DFT results

Compound & Space group & Case & Theory & Result & experimental value \\
\hline
orthorhombic Mo$_3$Rh$_4$Ir & Cmm2, orthorhombic & - & OFR2 & computed bandgap energy 0.00 eV & - \\
Heusler Co$_2$MnGa & - & - & r2SCAN-L & D(E) averaged from about 0.2 eV below to about 0.2 eV above E$_F$ 0.591 states/eV per atom; average v$_F$ 2.165 10⁵ m/s; spin polarisation in the vicinity of the Fermi level 53.22 %; highest spin moment of any atom 2.802 μB; total energy with respect to the P4/mmm structure (form 1) -68.70 meV atom⁻¹ & ordered moment = 3 μB (L21, for Mn) \\
Sn3GeO8 & C222 & - & DD-RSH-CAM & computed smallest direct gap 5.006 eV & - \\
Co2Pt5Ni3 & C2/m & - & PET-OMat-S (machine-learned potential) & lowest Γ-point phonon frequency excluding acoustic modes (imaginary reported as negative) 74.13 cm-1 & - \\
monoclinic Al$_8$N$_4$AsP$_3$ & Cm, monoclinic & under uniaxial strain of +1.5% in the [010] direction & HSE06 & a-axis lattice constant 11.06 angstrom; b-axis length 6.967 angstrom; c-axis length 8.295 angstrom; ρ$_{calc}$ 3.063 g/cm3; mean nearest-neighbour distance 2.020 angstrom; shortest N nearest-neighbour distance 1.903 angstrom & - \\
rhombohedral Sc$_2$Fe$_3$Ir & R$\bar{3}$m, rhombohedral & 120° magnetic order & LDA & D(E) averaged from about 0.2 eV below to about 0.2 eV above E$_F$ 0.971 states/eV per atom; highest spin moment of any atom 1.435 μB; total energy with respect to the ferromagnetically initialised state 68.72 meV per Fe atom & - \\
orthorhombic MoPt$_2$ & Immm, orthorhombic & (010) in-plane biaxial strain of -1% & SevenNet-l3i5 (machine-learned potential) & strain energy E$_s$ 2.314 meV atom⁻¹; mean in-plane stress σ$_∥$ (positive = tensile) -2.442 GPa & - \\
Ta4V6GeSi & P-3m1 & +2% biaxial strain in the (0001) plane & PET-OMAD-S (machine-learned potential) & strain energy E$_s$ 9.721 meV atom⁻¹; mean in-plane stress σ$_∥$ (positive = tensile) 5.227 GPa & - \\